DFT results

Calculations on tetragonal Sn3AuBa (112) (space group I4mm) (outermost layer Sn, subsurface BaSn2) with r2SCAN yield a workfunction of 3.80 eV.